Simulation summary

Crystal	Space group	Case	Method	Remark	ΔE_f [eV]
As4Ga5InSb2	P3m1	As_Ga⁰ defect (site 2 of 5), 36-atom host supercell, chemical potentials taken from the elemental phases	HSE06	doubtful: it includes the strain energy of another functional's geometry	1.99
CdZn2Se3	I-4m2	neutral Cd interstitial, 30-atom cell, from the pure elements	PBEsol	-	2.52
AuCu4	Immm	Vac_Cu⁰ defect (next to 4 Au and 8 Cu), Cu-rich environment, 35 atoms per supercell	r2SCAN	-	0.77
RuRhTe4	P21/c	neutral Rh-on-Ru antisite, 24-atom cell, from the pure elements	PBEsol	-	-0.20
SbSe2	-	Vac_Sb⁰ defect in a sheet, Se-rich environment, 48 atoms per supercell	LDA	doubtful: it includes the strain energy of another functional's geometry	2.44
Mo5Nb2Ta	I4/mmm	Mo_Nb⁰ defect, 32-atom host supercell, chemical potentials taken from the elemental phases	vdW-DF2	doubtful: it includes the strain energy of another functional's geometry	-0.05
B2In3Rh6Sn2	P-62m	Vac_Sn⁰ defect, 26-atom host supercell, chemical potentials taken from the elemental phases	optB88-vdW	doubtful: it includes the strain energy of another functional's geometry	2.88
HfTi5C3	C2/m	neutral C vacancy (site 1 of 4), 36-atom cell, from the pure elements	PET-OMAD-S (machine-learned potential)	-	2.41
CaH2O2	P-3m1	Vac_H⁰ defect, 70-atom host supercell, chemical potentials taken from the elemental phases	HSE06	doubtful: it includes the strain energy of another functional's geometry	2.98
BiCaO3	C2/c	Vac_O⁰ defect (site 2 of 3), 40-atom host supercell, chemical potentials taken from the elemental phases	LDA	doubtful: it includes the strain energy of another functional's geometry	1.74
Ni3Si3Y	I4/mmm	Vac_Ni⁰ defect (5-fold site), 28-atom host supercell, chemical potentials taken from the elemental phases	HSE06	doubtful: it includes the strain energy of another functional's geometry	2.33
ordered HfTa0.25Nb0.75N2	Pm	Ta_Nb⁰ defect (site 3 of 3), 32-atom host supercell, chemical potentials taken from the elemental phases	r²SCAN+SOC	doubtful: it includes the strain energy of another functional's geometry	0.16
Al3CoNi3Pt	Pm	Al_Ni⁰ defect (site 2 of 3), 24-atom host supercell, chemical potentials taken from the elemental phases	PET-OMat-S (machine-learned potential)	-	0.27
Ca2LaFeO6	R-3	neutral La-on-Ca antisite, 40-atom cell, from the pure elements	HSE06	not the ground state; doubtful: it includes the strain energy of another functional's geometry	-2.08
Ge2PV6	P31m	O_i⁰ defect, 27-atom host supercell, chemical potentials taken from the elemental phases	PBEsol	-	-2.17
ZrPtS3Te	P3m1	neutral S-on-Te antisite, 24-atom cell, from the pure elements	r²SCAN+rVV10	-	-0.43
CNP2V4	P-3m1	Va_N⁰ defect, 32-atom host supercell, chemical potentials taken from the elemental phases	MACE-MPA-0 (machine-learned potential)	-	1.88
Cd3MgO6Zn2	Pm	Vac_Cd⁰ defect (site 3 of 3), 24-atom host supercell, chemical potentials taken from the elemental phases	LDA	doubtful: it includes the strain energy of another functional's geometry	5.48
Ca2MgZn3	R-3m	neutral Zn interstitial, 24-atom cell, from the pure elements	HSE06	doubtful: it includes the strain energy of another functional's geometry	0.34
Au12InPd3	P4/mmm	Vac_Pd⁰ defect (site 2 of 2), 32-atom host supercell, chemical potentials taken from the elemental phases	LDA	doubtful: it includes the strain energy of another functional's geometry	1.39
ordered W0.25Mo0.75STe	Pmm2	Vac_Te⁰ defect (next to 2 Mo and 1 W), 24-atom host supercell, chemical potentials taken from the elemental phases	vdW-DF2	doubtful: it includes the strain energy of another functional's geometry	1.30
ordered Ga0.75Al0.25As0.25Sb0.75	P1	Vac_Al⁰ defect, 32-atom host supercell, chemical potentials taken from the elemental phases	PET-OMat-S (machine-learned potential)	-	1.99
B2CrO6Zn	R-3	Vac_Cr⁰ defect, 40-atom host supercell, chemical potentials taken from the elemental phases	r²SCAN+rVV10	doubtful: it includes the strain energy of another functional's geometry	11.83
BaGaZn	Pnma	Vac_Zn⁰ defect, 24-atom host supercell, chemical potentials taken from the elemental phases	HSE06	doubtful: it includes the strain energy of another functional's geometry	0.90